Computed values

According to r2SCAN meta-GGA, a Vac$_{\mathrm{Al}}^{×}$ center (site 4 of 5) in CuAl$_7$ (P2/m, #10) (Al-rich limit, 32-atom supercell) (remark: doubtful: it includes the strain energy of another functional's geometry) has a defect formation enthalpy ΔH$_f$ of 0.73 eV.
In experiments on SnO (P4/nmm), the electron affinity is 3.8 eV (printed film about 4 nm thick, UPS). At the rev-vdW-DF2 level, a freestanding sheet of alpha-SnO (P4/nmm, #129) (4-layer) shows an E$_{vac}$ − E$_{CBM}$ of 3.95 eV.
At the AM05 level, a Vac$_{\mathrm{Rh}}^{×}$ center in TaRhCo$_2$ (P4/mmm, #123) (calculated in a cell of 32 atoms) shows a density of electronic states g(E) within roughly 0.4 eV on either side of the Fermi level of 1.006 states/eV per atom.
According to DFT-LDA, a Vac$_{\mathrm{Hg}}^{×}$ center in CeHgO$_3$ (R32, #155) (30-atom host supercell, chemical potentials taken from the elemental phases) has a defect formation enthalpy ΔH$_f$ of 3.12 eV.
When Ag (Fm-3m) is measured, the mean surface energy is 1.14 J/m² (crystal-vapor). At the r2SCAN+rVV10 level, a (111) slab of Ag (Fm$\bar{3}$m, #225) (9.6 Å slab) (remark: doubtful: it includes the strain energy of another functional's geometry) shows a surface energy σ of 1.13 J m-2.
At the DFT (PBEsol) level, a (0001)-oriented film of Sb (ca. 15 Å thick, outermost antimony exchanged for arsenic) shows a density of electronic states g(E) within roughly 0.2 eV on either side of the Fermi level of 0.170 states/eV per atom.
According to DFT (PBEsol), Ga$_3$AsSb$_2$ (I$\bar{4}$m2, #119) has a volume of 26.6 Å³ per atom.
When the (110) surface of GaP (F-43m) is measured, the surface energy is 0.94 J/m² ((110) face, fracture energy, fracture experiments). At the DFT (PBEsol) level, a (110) slab of zincblende GaP (3.9 Å slab) shows a surface energy σ of 0.70 J m-2.
When bulk Si3N4 (amorphous) is measured, the band gap is 5.0 eV (298 K). According to r2SCAN+rVV10, a (0001) slab of β-Si$_3$N$_4$ (7.3 Å slab) has a calculated band gap of 2.26 eV.
At the DFT (PBEsol) level, a (11$\bar{2}$0) slab of AgCrSeTe (R3m, #160) (7.5 Å slab) shows a maximum local spin moment of 3.376 μB.
At the SevenNet-0 (machine-learned potential) level, an As$_{\mathrm{Se}}$ center (site 3 of 4) in NbW$_2$MoSe$_8$ (P$\bar{6}$m2, #187) (substituted fraction x = 1/24) (remark: doubtful: it includes the strain energy of another functional's geometry) shows a substitution energy E$_{sub}$ of 0.88 eV.
Experiment gives SnS2 (P-3m1) an electron affinity of 4.16 eV (single crystal, 300 K, slight surface contamination, possible band bending, XPS and IPES). According to PBEsol+D3(BJ), a freestanding sheet of berndtite (SnS$_2$) (P$\bar{3}$m1, #164) (2-layer) has an E$_{vac}$ − E$_{CBM}$ of 5.19 eV.
At the DFT (PBEsol) level, CoAl4 (I4/m) shows a volume of 13.9 Å³ per atom.
According to DFT-LDA, a freestanding sheet of ordered In$_{0.5}$Ga$_{0.5}$Se (P6$_3$mc, #186) (4-layer) (remark: doubtful) has an ionization potential (IP) of 5.22 eV.
According to DFT (PBEsol), a (110) slab of ordered Rb$_{0.5}$Na$_{0.5}$F (P4/mmm, #123) (10.6 Å slab) has an E$_{vac}$ − E$_{CBM}$ of 0.98 eV.
At the DFT (PBEsol) level, a silver substitutional on cadmium (AgCd) in perovskite CdCsF3 (1/7 substitution) shows a cell parameter a of 4.458 Å, a ⟨d$_{NN}$⟩ (dopant site, 6-fold coordination) of 2.240 Å and a change in average atomic volume of -0.302 %.